Within optB88-vdW//PBE0-D3(BJ), the gas-phase reaction CHCOH → CHCO + H is found to have a ΔH$_r$(T = 298 K) of 269.1 kJ mol⁻¹.